Computed values

Within PBEsol on HSE06 geometries, a pair made of the O interstitial and the N interstitial in 4H-carborundum (4H polytype, charge 0, spin 1/2, about Cs symmetry, nucleus: Si with 4 C at 1.84 to 1.89 Å, 2.67 Å from the atom with the most spin, mean of 2 alike) (remark: this charge is never the stable one) is found to have a net unpaired spin inside the atomic Voronoi polyhedron of 0.064 electrons.
A Mn atom occupying a Si lattice site in beta-trisilicon tetranitride (charge -1, spin 2, about Cs symmetry, nucleus: Si with 4 N at 1.69 to 1.74 Å, 3.04 Å from the atom with the most spin) was studied in r²SCAN on HSE06 geometries, where its net unpaired spin inside the atomic Voronoi polyhedron equals 0.014 electrons.
A pair made of the F interstitial and a substitutional Sn dopant in c-elemental silicon (charge 0, spin 1/2, about Cs symmetry, nucleus: Si with 4 Si at 2.36 Å, 4.45 Å from the atom with the most spin, mean of 3 alike) was studied in r²SCAN on HSE06 geometries (remark: this charge is never the stable one; probably depends on the cell's size), where its net unpaired spin inside the atomic Voronoi polyhedron equals 0.005 electrons.
A Cr atom occupying a Hf lattice site in monoclinic hafnium dioxide (charge -1, spin 3/2, about C1 symmetry, nucleus: Cr with 6 O at 1.92 to 2.23 Å, part of the defect and with the most spin) was studied in DD-PBE0 on HSE06 geometries, where its net unpaired spin inside the atomic Voronoi polyhedron equals 2.882 electrons.
An Al atom occupying a Si lattice site in α-quartz silicon dioxide (charge 0, spin 1/2, about C1 symmetry, nucleus: Si with 4 O at 1.59 to 1.67 Å, 1.67 Å from the atom with the most spin) was studied in r²SCAN on HSE06 geometries (remark: HSE06, which gave the structure, may spread the hole too far), where its net unpaired spin inside the atomic Voronoi polyhedron equals -0.010 electrons.
Within HSE06 hybrid DFT, a pair made of a vacant O site and a N antisite on the O site in sinoite (disilicon dinitride oxide) (charge 0, spin 1/2, about Cs symmetry, nucleus: Si with 1 O at 1.62 Å and 3 N at 1.72 to 1.73 Å, 3.85 Å from the atom with the most spin, mean of 2 alike) is found to have a net unpaired spin inside the atomic Voronoi polyhedron of 0.000 electrons.